DFT results

InGaZnO4 (amorphous), O atom (of those within 4 Å) whose 1s level changes most at interstitial H (charge -1) by r2SCAN ΔSCF (remark: not checked against measurements; a learned potential made the glass; some sites aren't minima in HSE06; some sites include a lasting rearrangement of the glass; most sites probably have a lower form) => dispersion (1 s.d.) of oxygen 1s core-level shifts among 66 sites 0.44 eV